Computed values

Q: What does r2SCANh give for RbNa2AuO2 [Pnnm, orthorhombic]?
A: The net magnetization is 0.00 μB/atom.

Q: What does DFT-r2SCAN give for LiCaYF6 [C2/c, monoclinic]?
A: The net magnetization is 0.00 μB/atom.

Q: What does DFT-r2SCAN give for Ni3Co3S8 [R-3m, rhombohedral]?
A: The net magnetization is 0.17 μB/atom.

Q: What does r2SCAN+rVV10 give for CsPaTe3 [I4/mcm, tetragonal]?
A: The net magnetization is 0.00 μB/atom.

Task: estimate the DFT-HSE06 result for La2LuCl9 [P63/m, hexagonal].
Answer: net magnetization 0.00 μB/atom

Task: estimate the DFT-r2SCAN result for TlSrF3 [P4/nmm, tetragonal].
Answer: net magnetization 0.00 μB/atom

Q: What does DFT-r2SCAN give for LaMoN3 [C2/c]?
A: The net magnetization is 0.00 μB/atom.

Q: What does DFT-PBE give for Cs4KGdS4 [I-4, tetragonal]?
A: The net magnetization is 0.70 μB/atom.

Q: What does DFT-r2SCAN give for SrMn2Bi2 [P-3m1, trigonal]?
A: The net magnetization is 0.00 μB/atom.

Task: estimate the DFT-PBE result for sodium peroxide [P-62m, hexagonal].
Answer: net magnetization 0.00 μB/atom

Task: estimate the r2SCAN+rVV10 result for InSiSe3 [P21/c, monoclinic].
Answer: net magnetization 0.00 μB/atom

Task: estimate the DFT-r2SCAN result for ThMn2AlGe [I4mm].
Answer: net magnetization 0.00 μB/atom

Task: estimate the HSEsol result for CsLaCdTe3 [Cmcm].
Answer: net magnetization 0.00 μB/atom

Task: estimate the r2SCAN+rVV10 result for RbBiCo2O5 [Cmc21, orthorhombic].
Answer: net magnetization 0.00 μB/atom

Q: What does DFT-r2SCAN give for Cu3ZrF13 [Cm, monoclinic]?
A: The net magnetization is 0.00 μB/atom.

Q: What does DFT-PBE give for cobalt hydroxybromide [R-3m, rhombohedral]?
A: The net magnetization is 0.00 μB/atom.

Task: estimate the DFT-PBE result for Hf2BTe MAX phase.
Answer: net magnetization 0.00 μB/atom

Task: estimate the DFT-r2SCAN result for VW2GaB4 [Pmmm, orthorhombic].
Answer: net magnetization 0.00 μB/atom

Task: estimate the DFT-r2SCAN result for ZnBeSe2 [P63mc, hexagonal].
Answer: net magnetization 0.00 μB/atom

Q: What does DFT-PBEsol give for Co3NiBeB3 [Pmn21, orthorhombic]?
A: The net magnetization is 0.00 μB/atom.

Task: estimate the r2SCAN+rVV10 result for Zr2S3 [P63/mmc, hexagonal].
Answer: net magnetization 0.00 μB/atom

Q: What does DFT-r2SCAN give for HfOsSi [Amm2, orthorhombic]?
A: The net magnetization is 0.00 μB/atom.

Task: estimate the r2SCAN+rVV10 result for Ba2AuN [Cmcm, orthorhombic].
Answer: net magnetization 0.00 μB/atom

Q: What does r2SCAN+U give for Li2Mn2O5 [C2, monoclinic]?
A: The net magnetization is 0.67 μB/atom.